Simulation summary

CCSD(T)//ωB97X-D3(BJ) gives the gas-phase dissociative electron attachment e⁻ + GeH3(vinyl) → GeH2(vinyl)⁻ + H (remark: not checked against measurements) a thermodynamic threshold energy at 0 K of 1.97 eV.